As2 Co2 O8 Sr1 (R-3) by r2SCAN+U -> average second-order on-site IFC of Sr atoms 44 N/m, average second-order on-site IFC of Co atoms 188 N/m, average second-order on-site IFC of As atoms 769 N/m, average second-order on-site IFC of O atoms 250 N/m
Ba3 Na1 O6 Sb1 (R-3c) by DFT (r2SCAN) -> average second-order on-site IFC of Na atoms 64 N/m, average second-order on-site IFC of Ba atoms 109 N/m, average second-order on-site IFC of Sb atoms 537 N/m, average second-order on-site IFC of O atoms 143 N/m
shandite-type Ni3Sn2S2 (R-3m) by DFT (r2SCAN) -> average second-order on-site IFC of Ni atoms 113 N/m, average second-order on-site IFC of Sn atoms 76 N/m, average second-order on-site IFC of S atoms 174 N/m
C1 Ti3 Zn3 (Fd-3m) by DFT (r2SCAN) -> average second-order on-site IFC of Ti atoms 161 N/m, average second-order on-site IFC of Zn atoms 122 N/m, average second-order on-site IFC of C atoms 207 N/m
La2 O7 Pt2 (Fd-3m) by DFT (r2SCAN) -> average second-order on-site IFC of La atoms 217 N/m, average second-order on-site IFC of Pt atoms 550 N/m, average second-order on-site IFC of O atoms 198 N/m
Cu1 O12 P2 Rb2 V2 (P2_1/c) by DFT (r2SCAN) -> average second-order on-site IFC of Rb atoms 31 N/m, average second-order on-site IFC of Cu atoms 228 N/m, average second-order on-site IFC of V atoms 720 N/m, average second-order on-site IFC of P atoms 975 N/m, average second-order on-site IFC of O atoms 324 N/m
molybdenum pentafluoride (MoF5) (C2/m) by r2SCAN+U+rVV10 -> average second-order on-site IFC of Mo atoms 765 N/m, average second-order on-site IFC of F atoms 176 N/m
lead(II) oxide (PbO) (Pnma) by r2SCAN+rVV10 -> average second-order on-site IFC of Pb atoms 136 N/m, average second-order on-site IFC of O atoms 108 N/m
H1 I1 K2 (Pnma) by r2SCAN+rVV10 -> average second-order on-site IFC of K atoms 28 N/m, average second-order on-site IFC of H atoms 23 N/m, average second-order on-site IFC of I atoms 29 N/m
Li2 O7 P2 Pd1 (Imma) by DFT (r2SCAN) -> average second-order on-site IFC of Li atoms 65 N/m, average second-order on-site IFC of Pd atoms 353 N/m, average second-order on-site IFC of P atoms 993 N/m, average second-order on-site IFC of O atoms 367 N/m
Ba4 La1 Mn3 O12 (R-3m) by r2SCAN+U -> average second-order on-site IFC of Ba atoms 71 N/m, average second-order on-site IFC of La atoms 182 N/m, average second-order on-site IFC of Mn atoms 394 N/m, average second-order on-site IFC of O atoms 150 N/m
banalsite (Na2BaAl4Si4O16) (Iba2) by DFT (r2SCAN) -> average second-order on-site IFC of Na atoms 45 N/m, average second-order on-site IFC of Ba atoms 109 N/m, average second-order on-site IFC of Al atoms 474 N/m, average second-order on-site IFC of Si atoms 769 N/m, average second-order on-site IFC of O atoms 343 N/m
Ba3 Fe3 O14 Si2 Ta1 (P321) by r2SCAN+U -> average second-order on-site IFC of Ba atoms 100 N/m, average second-order on-site IFC of Fe atoms 328 N/m, average second-order on-site IFC of Ta atoms 443 N/m, average second-order on-site IFC of Si atoms 712 N/m, average second-order on-site IFC of O atoms 245 N/m
C4H10CdCl4F6N2 (C2/c) by r2SCAN+rVV10 -> average second-order on-site IFC of N atoms 952 N/m, average second-order on-site IFC of H atoms 240 N/m, average second-order on-site IFC of Cd atoms 96 N/m, average second-order on-site IFC of C atoms 844 N/m, average second-order on-site IFC of Cl atoms 54 N/m, average second-order on-site IFC of F atoms 277 N/m
Mg4MnTe5 (I-4) by r2SCAN+rVV10 -> average second-order on-site IFC of Mg atoms 80 N/m, average second-order on-site IFC of Mn atoms 89 N/m, average second-order on-site IFC of Te atoms 95 N/m
manganese dihydrogen diphosphate (MnH2P2O7) (C2/c) by r2SCAN+U -> average second-order on-site IFC of Mn atoms 140 N/m, average second-order on-site IFC of H atoms 197 N/m, average second-order on-site IFC of P atoms 1050 N/m, average second-order on-site IFC of O atoms 405 N/m